{"compound": "cubic Cu3TaSe4(110)/cubic CdTe(110) stack", "method": "r2SCAN+rVV10 with HSE06 band edges", "valence offset (film less substrate) [eV]": -0.08, "conduction offset (film less substrate) [eV]": 1.03}
{"compound": "β-Al0.5In0.25Ga1.25O3/β-Ga1.75In0.25O3 interface, strained to β-Ga1.75In0.25O3 (−201)", "method": "a dielectric-dependent hybrid + SOC", "electron barrier from the first layer into the second [eV]": -0.317, "calculated first layer's gap [eV]": 5.014, "calculated second layer's gap [eV]": 4.757}
{"compound": "orthorhombic PtSi(101) contact to hexagonal CaAgP(10-10)", "method": "r2SCAN+rVV10 with HSE06 band edges", "remark": "this method failed a lab check: a barrier's change between two metals on one substrate", "electron barrier [eV]": 0.14, "hole barrier [eV]": 0.00}
{"compound": "rhombohedral BaTiF6(10-10)/hexagonal CdSe(11-20)", "method": "r2SCAN+rVV10", "work of separation [J/m²]": 0.31, "shortest distance across [Å]": 2.43, "interface dipole [eV]": -0.33}
{"compound": "monoclinic V2O5(001)/InSe(0001) (P63/mmc) stack", "method": "r2SCAN+rVV10 with HSE06 band edges", "valence offset (film less substrate) [eV]": -2.46, "conduction offset (film less substrate) [eV]": -0.75}
{"compound": "4H SiC(11-20)/orthorhombic YScO3(110)", "method": "r2SCAN+rVV10", "work of separation [J/m²]": 2.95, "shortest distance across [Å]": 1.69, "interface dipole [eV]": 3.46}
{"compound": "crystalline NbZrC2 gate electrode on a-HfSiO4, interfacial oxygen 2 nm⁻²", "method": "r²SCAN", "remark": "a learned potential made the glass; this method failed its lab check", "effective work function [eV]": 5.566}
{"compound": "Os on GaSb(001)", "method": "r²SCAN", "interface energy [J/m²]": 1.62}